Calculated properties

Formula; Symmetry; Theory; Result
triclinic C22H18N4O2S2; P-1, triclinic; r2SCAN+rVV10 shifted to the HSE06 gap; "long-wavelength refractive index 1.90; ion-clamped dielectric constant 3.59; refractive index n (λ = 589 nm) 1.98; double refraction at long wavelengths 0.438; birefringence Δn at 589 nm 0.533; Abbe's number 11"
monoclinic RbC4O3SF9; P2_1/c, monoclinic; r2SCAN+rVV10 shifted to the HSE06 gap; "long-wavelength refractive index 1.48; ion-clamped dielectric constant 2.18; refractive index n (λ = 589 nm) 1.49; double refraction at long wavelengths 0.031; birefringence Δn at 589 nm 0.030; Abbe's number 89"
C12H22O4Pb; P-1; r2SCAN+rVV10 shifted to the HSE06 gap; "long-wavelength refractive index 1.65; ion-clamped dielectric constant 2.73; refractive index n (λ = 589 nm) 1.67; double refraction at long wavelengths 0.032; birefringence Δn at 589 nm 0.034; Abbe's number 48"
hexagonal CsK4AgP2; P6_3/mmc, hexagonal; r2SCAN+rVV10 shifted to the HSE06 gap; "long-wavelength refractive index 2.39; ion-clamped dielectric constant 5.71; refractive index n (λ = 589 nm) 3.05; double refraction at long wavelengths 0.381; birefringence Δn at 589 nm 0.875; optical absorption edge at 1 μm⁻¹ (direct transitions only) 1.84 eV"
tetragonal Mg3SnSe4; I-42m, tetragonal; r2SCAN+rVV10 shifted to the HSE06 gap; "long-wavelength refractive index 2.42; ion-clamped dielectric constant 5.86; refractive index n (λ = 589 nm) 2.82; double refraction at long wavelengths 0.076; birefringence Δn at 589 nm 0.247; optical absorption edge at 1 μm⁻¹ (direct transitions only) 2.34 eV"
triclinic C10H4ClMnO4S; P-1, triclinic; r2SCAN+rVV10 shifted to the HSE06 gap; "long-wavelength refractive index 1.92; ion-clamped dielectric constant 3.70; refractive index n (λ = 589 nm) 1.99; double refraction at long wavelengths 0.304; birefringence Δn at 589 nm 0.348; Abbe's number 18"
tetragonal RbK4CuO2Se; P4/mmm, tetragonal; r2SCAN+rVV10 shifted to the HSE06 gap; "long-wavelength refractive index 1.75; ion-clamped dielectric constant 3.07; refractive index n (λ = 589 nm) 1.82; double refraction at long wavelengths 0.031; birefringence Δn at 589 nm 0.039; optical absorption edge at 1 μm⁻¹ (direct transitions only) 3.02 eV"
monoclinic K2Tb2ZrSe6; C2/m, monoclinic; r2SCAN+rVV10 shifted to the HSE06 gap; "long-wavelength refractive index 2.41; ion-clamped dielectric constant 5.82; refractive index n (λ = 589 nm) 2.67; double refraction at long wavelengths 0.236; birefringence Δn at 589 nm 0.385; optical absorption edge at 1 μm⁻¹ (direct transitions only) 2.81 eV"